Calculated properties

non-crystalline InGaZnO4, In atom (bonded to 6 O; 3.35 Å from the defect) at an O vacancy holding one H (charge -1; as H on metal; the missing O was bonded to 2 In, 1 Ga and 1 Zn; nearest metals Zn at 1.6 Å, Ga at 2.2 Å, In at 2.4 Å, Ga at 3.1 Å and In at 3.3 Å) by HSE06 on r2SCAN geometries (remark: such values missed their lab check, which had only other elements; a learned potential made the glass; metals trap two of the electrons, and in HSE06 such forms are almost never as stable as charge +1) => quadrupole coupling constant C_Q of ¹¹⁵In -247 MHz